Computed values

| Formula | Case | Method | Remark | Share of sites most stable in charge state +2 [%] | Share of sites most stable in charge state 0 [%] |
|---|---|---|---|---|---|
| an O vacancy in amorphous In-Ga-Zn oxide (In:Ga:Zn = 3:1:2) | 23 sampled sites that can trap electrons, Fermi level at the conduction band minimum | HSE06 (relaxed in HSE06) | a learned potential made the glass; not checked against measurements | 87 | 13 |
| V_O in a-In-Zn-O (In:Zn = 1:1) | 25 electron-trapping sites sampled, Fermi level at the CBM | r2SCAN meta-GGA | a learned potential made the glass; not checked against measurements | 92 | 8 |